r2SCAN on r2SCAN+rVV10 geometries predicts that an O atom (bonded to C, and to C of the surface) of intact adsorbed acetic acid on bare diamond(100), with symmetric dimers (2×1) (coverage 0.99 per nm²) (remark: a lower magnetic state wasn't used; at best metastable, as a reacted form is lower) has a net Bader charge of the oxygen atom in the ground state of -1.02 e, a Bader atomic charge q(O) in the core-hole final state, hole charge counted of -0.61 e and a ΔN_Bader of the adsorbate (core-hole state minus ground state, overestimates charge transfer) of 0.43.
harmonic transition-state theory on r2SCAN+rVV10//rev-vdW-DF2 predicts that SiH₂Cl₂(ads) → SiH₂Cl(ads) + Cl(ads) on WSi₂(112) (tetragonal, Si termination, Br precoverage 6.4 nm⁻²) (1.24 nm² cell) (remark: the same calculation in rev-vdW-DF2 missed its lab check on clean surfaces' barriers; the surface itself rearranges; the layer rearranges into a higher form than its reference, and a lower one may exist; the layer has a lower arrangement that the search missed) has a log10 of the reverse rate constant in s⁻¹ at 300 °C, per site at unit coverages of -5.6.
ωB97M-V/C-PCM//B3LYP-D4 predicts that the aqueous cleavage of the Ti-N bond of TiF3-NH2 (a cluster model of the oxidised surface of a nitride of Ti) by F⁻ (3 further explicit waters, etchant at 1 mol/L, a path on which the metal first binds the new group) (remark: this method missed its lab check; the change with temperature is unreliable; the metal has fewer neighbors than in many solids, so may react far more easily than its film; the metal may hold too few waters; ωB97M-V's barriers on metals are below measured ones) has a common logarithm of the transition-state theory (TST) rate per bond per second in 1 molar etchant at 80 °C of 6.4.
HSE06 (relaxed in HSE06) + transition-state theory with r2SCAN prefactors gives an O vacancy with one H inside, in amorphous InGaO (cation ratio In:Ga = 2:1) (mean over sites) (remark: a learned potential made the glass; not checked against measurements; in r2SCAN it would probably ionise first at some sites) a log10 hopping rate [s⁻¹], metal-bound H to OH, lowest-E_a hop, charge state +1, 100 °C of -2.0 and a log10 hopping rate [s⁻¹], metal-bound H to OH, lowest-E_a hop, charge state +1, 250 °C of 2.3.
LAK on r2SCAN geometries gives a Zn atom (bonded to 4 O; 2.39 Å from the defect) at an O vacancy holding two H (charge +2; as one H on metal and a hydroxyl; the missing O was bonded to 1 In, 1 Ga and 1 Zn; nearest metals Ga at 1.7 Å, In at 2.3 Å, Zn at 2.4 Å, In at 3.3 Å and Zn at 3.4 Å) in amorphous In-Ga-Zn oxide (In:Ga:Zn = 2:1:2) (remark: such values missed their lab check; a learned potential made the glass; the sign means little, as η is near 1) a ⁶⁷Zn NMR quadrupolar coupling parameter C_Q of 23.9 MHz.
r2SCAN gives a free-standing 1.28 nm thick (100) film of NiSi (Pnma) (20 atomic layers, both faces Si-terminated and cut 0.87 Å above the next Ni layer, with 5.4 N atoms/nm² adsorbed in an ordered layer on the top face, 300 K, current along [001]) (remark: not checked against measurements; partly reconstructed from the ideal cut; magnetic here, unlike the bulk, perhaps spuriously; functionals differ widely on its moments) a Sharvin conductance per width G_Sh/W at a Fermi-level offset of -0.2 eV of 3.81 G₀/nm, a Sharvin conductance per width G_Sh/W at a Fermi-level offset of -0.1 eV of 4.80 G₀/nm, a Sharvin conductance per width G_Sh/W at a Fermi-level offset of +0.1 eV of 5.64 G₀/nm and a Sharvin conductance per width G_Sh/W at a Fermi-level offset of +0.2 eV of 5.29 G₀/nm.
DD-r2SCAN predicts that Na on Ca's site in CaF2 (Fm-3m) (net spin 1 μB at charge 0 and 0 μB at charge -1) (remark: such values missed their lab check) has a Franck–Condon shift d_FC in charge state 0, from the geometry of charge state -1 of 2.59 eV, a Huang–Rhys S of the final charge state 0 after a vertical transition at the geometry of charge state -1 of 51, a ħΩ (charge 0, 0/-1 configuration coordinate) of 48 meV, a Franck–Condon shift d_FC in charge state -1, from the geometry of charge state 0 of 3.82 eV, a Huang–Rhys S of the final charge state -1 after a vertical transition at the geometry of charge state 0 of 100 and a ħΩ (charge -1, 0/-1 configuration coordinate) of 35 meV.
optB88-vdW//rev-vdW-DF2 predicts that an adlayer of MeCp on Si-terminated HfSi(210) (axes b < c < a) (2.14 nm² cell) (remark: not checked against measurements; a forced packing, past saturation) has a mean formation energy per adsorbate at 4.2 per nm², against CH₄(g) and H₂(g) of 5.83 eV.
RPBE on r2SCAN geometries gives a substitutional tantalum impurity at the silicon site in NiSi₂ (Fm3̄m, no. 225) (rich limits set by the pure elements or spontaneous vacancies, ignoring other compounds) (remark: not checked against measurements) a dissolution energy of Ta from bulk Ta (Ni-rich) of 0.25 eV and a dissolution energy of Ta from bulk Ta (Si-rich) of 0.72 eV.
rev-vdW-DF2 gives the band of the O-H stretch of hydrogen-bonded OH bonded to Si (the 3rd highest in wavenumber of 3 such; one mode per cell) at the reacting site after the step O-H* + Hf(NMe2)4 → O-Hf(NMe2)3* + HNMe2 on 4H-SiC(0001) with one Si–OH bond at every outermost Si atom (1.0 nm² cell) (remark: an idealized termination; the product may have lower forms) a harmonic frequency of 2168 cm^-1.
HSE06 gives a substitutional zirconium impurity at the aluminum site in ordered AlSb₀.₁₂₅As₀.₈₇₅ (F4̄3m, no. 216) (an ordered alloy, on the 16e site with 4 As neighbours at a mean 2.48 Å, with the pure elements as reservoirs) (remark: a hybrid suits this metal reservoir poorly; not checked against measurements) an E_form (E_F at midgap) of 0.69 eV, a favoured charge state with the Fermi energy at the middle of the band gap of 1 e, a formation energy in the +1 charge state with the Fermi level at the valence band maximum of -0.15 eV and a formation energy in the 0 charge state with the Fermi level at the valence band maximum of 0.96 eV.
r2SCAN on r2SCAN+rVV10 geometries gives a Si atom (in C4H12NSi; bonded to 2 H and N, and to O of the surface) of the adsorbed product of the step O-H* + SiH2(NEt2)2 → O-SiH2(NEt2)* + HNEt2 on hydroxylated anatase TiO2(001), with 4.7 terminal OH per nm² (coverage 0.78 per nm²) (remark: the real surface's full reconstruction is left out; the product may have lower forms) a net Bader charge of the silicon atom in the ground state of 2.89 e, a Bader atomic charge q(Si) in the core-hole final state, hole charge counted of 2.52 e and a ΔN_Bader of the adsorbate (core-hole state minus ground state, overestimates charge transfer) of 0.24.
rev-vdW-DF2 gives the B_Ni defect at a site 4.0 Å under the (111) surface of ferromagnetically ordered Ni (remark: this method missed its lab check on pure metals) an E_f(B_Ni) vs. BH₃(g) − 3/2 H₂(g) and FM solid Ni of -0.39 eV.
ωB97M-V//ωB97X-D3(BJ) predicts that the gas-phase dissociative ionization e⁻ + BMe2Ph → BMePh⁺ + CH3 + 2 e⁻ (remark: not checked against measurements) has a minimum energy thermochemically required for the reaction at 0 K of 10.10 eV.
rev-vdW-DF2//r2SCAN+rVV10 predicts that the etch step (*Ge)2(*GeH)GeBr + HBr(g) → (*Ge)2GeBr2 + *GeH2 (HBr breaking the Ge-Ge dimer bond) on Ge(100)-(2×1), with one H on each dimer atom (1.28 nm² cell) (remark: not checked against measurements) has an adsorption energy E_ads before reaction (negative = exothermic) of -0.27 eV, a product energy relative to the separated reactants of -0.07 eV and a ΔE_rxn (separated reactants → product, best site found) of -0.43 eV.
rev-vdW-DF2 gives the elementary step MoO₂Br₂* → MoO₂Br* + Br* on Mo₃Si(110) (Si termination) with CH₃ pre-adsorbed at 7.4 per nm² (1.35 nm² cell) (remark: this method missed its lab check on clean surfaces' barriers; the layer has a lower arrangement that the search missed; the surface itself rearranges; the layer rearranges into a higher form than its reference, and a lower one may exist) a saddle-point energy with respect to the gaseous reactant of 0.22 eV and a ΔΔE_TS (covered − clean, each vs. gas phase) of 3.10 eV.
harmonic transition-state theory on optB88-vdW//rev-vdW-DF2 predicts that the reaction Ru(C6H6)* → Ru(cyclo[CCHCHCHCHCH])* + H* on Ru(0001) (remark: the same calculation in rev-vdW-DF2 missed its lab check on barriers; an adsorbate's ring lies on the surface, and has nearly left its metal) has a log10 of the reverse rate constant in s⁻¹ at 300 °C, per site at unit coverages of 2.5.
r2SCAN gives a missing phosphorus atom at the indium-terminated core of the 30° Shockley partial in InP (F4̄3m, no. 216) (Burgers vector 1/6⟨112⟩, line along ⟨110⟩, glide plane (111), core structure: glide set, with its core atoms paired along the line, one defect per 16.7 Å of line) (remark: not checked against measurements) a +1/-1 charge-state transition energy in the bulk crystal, away from the dislocation, referenced to the bulk valence band edge of 0.76 eV.
PBEsol on HSE06 geometries gives a defect pair of a substitutional magnesium impurity at the aluminum site and interstitial copper in alpha-Al₂O₃ (charge +1, spin 1/2, about C1 symmetry, nucleus: O with 3 Al at 1.86 to 2.04 Å, 1 Cu at 1.95 Å and 1 Mg at 2.08 Å, 1.95 Å from the atom with the most spin) a ¹⁷O isotropic hyperfine coupling constant of -27.1 MHz, an anisotropic part b of the ¹⁷O hyperfine interaction (A∥ = a_iso + 2b) of -16.8 MHz, a nuclear quadrupole coupling constant of ¹⁷O of -2.28 MHz and a Voronoi atomic spin population ρ of 0.095 electrons.
HISS predicts that a V_O complex with 2 N replacing 2 neighboring O, near the a-HfO₂/a-In₃GaZn₂O₈ interface (0.5 Å into the amorphous In3GaZn2O8 from interface 1) (remark: one site in one model; a lower structure may be missing; involves a charge at which two N have bonded as N2 or its anion; the defect moves or rebonds away from this site; not checked against measurements) has a reaction energy of passivation referenced to N₂ and O₂ molecules (exothermic < 0), Fermi level at amorphous In₃GaZn₂O₈ mid-gap of 3.03 eV.
PBEsol on HSE06 geometries predicts that Cu on Y's site in cubic Y2O3 (Ia-3) (charge +1, spin 1/2, on the Y site with 6 O at a mean 2.28 Å, about C1 symmetry, nucleus: Y with 6 O at 2.21 to 2.37 Å, 2.37 Å from the atom with the most spin) (remark: hardly checked against measurements for such a metal; the isotropic part lacks core polarization) has an A_iso(⁸⁹Y) of 4.01 MHz and an A_dip(⁸⁹Y) (A∥ = A_iso + 2A_dip) of 0.07 MHz.
PBEsol ΔSCF on r2SCAN+rVV10 geometries predicts that a surface O atom (bonded to 3 Hf, and to In of the adsorbate; 1.4 Å below the adsorbate-free surface's top heavy atom) beside intact adsorbed InCl3 on hydroxyl-covered monoclinic HfO₂(1̄11) with OH densities of 2.3 nm⁻² (terminal) and 2.3 nm⁻² (bridging) (coverage 0.76 per nm²) (remark: its lab check passed, but had no case like this) has an O 1s binding energy (referenced to the vacuum level of the adsorbate-free surface, calibrated to one measured line) of 535.20 eV and an O 1s binding energy shift relative to the substrate peak of -0.14 eV.
optB88-vdW//rev-vdW-DF2 predicts that *SiHF → *SiF + *H over Ir(100) (remark: the same calculation in rev-vdW-DF2 missed its lab check; the saddle is mainly another motion than the bond's breaking) has an activation energy from the adsorbed reactant of 0.05 eV.
r2SCAN ΔSCF gives an added O atom (bonded to 3 W at 2.07 to 2.19 Å and 2 Hf at 2.28 to 2.78 Å; 1.3 Å outside the electrode's outer plane) at interstitial O (1.3 Å outside the electrode's outer plane) in a stack of monoclinic HfO2(010) between W(110) electrodes with 5.6 more O per nm² (remark: atoms' shifts narrowly missed their lab check; one small model of the interface; the oxide's binding energies are probably too high) an O 1s core-electron binding energy (CEBE) from the Fermi level, with one-line calibration to experiment of 531.10 eV.